First-principles data

r2SCAN+U predicts that Ni2In2O5 (P-1) (remark: the magnetic order is undecided) has a net spin moment of 0.1 μB per atom. r2SCAN predicts that Al2TaO5 (P21/c) (no spin) has a computed E$_{gap}$ of 0.7 eV. HSE06+D3 gives HfWO$_{5}$ (No. 2) a mean atomic volume of 13 Å³/atom. HSE06 predicts that BaSnRuO$_{5}$ (No. 160) has a computed smallest direct band-gap energy E$_{g}$,dir of 1.36 eV and a ρ of 7.14 g cm⁻³. r2SCAN+U+rVV10 gives Fe2TeI3 (Cm) a ρ of 5.13 g cm⁻³ and an E$_{compound}$ − E$_{competing}$ phases of 139 meV per atom. r2SCAN+U gives molybdenum pentoxide (Mo$_{2}$O$_{5}$) (No. 85) a modulus of rigidity (G) of 32 GPa and an elastic modulus of 73 GPa. r2SCAN gives Zn$_{3}$GaN$_{3}$ (No. 194) a formation energy per atom of -0.1 eV per atom. r2SCANh gives La$_{2}$Tc$_{3}$O$_{9}$ (No. 165) a computed E$_{gap}$ of 2.5 eV. r2SCAN+rVV10 gives CuMnRhO$_{4}$ (No. 74) a mean atomic volume of 10 Å³/atom. r2SCAN+U+rVV10 gives Nb$_{2}$VO$_{7}$ (No. 5) a largest atomic magnetic moment of 0.70 Bohr magnetons, a spontaneous magnetization of 0.00 T and a magnetic energy difference ΔE = E$_{other}$ − E$_{FM}$ (lowest-energy other order) of -4 meV per magnetic atom. r2SCAN+rVV10 predicts that Ba3Bi2 (Pnma) has a computed E$_{gap}$ of 0.6 eV. HSE06 predicts that Sr$_{2}$NbMoO$_{6}$ (No. 87) has a computed E$_{gap}$ of 1.9 eV.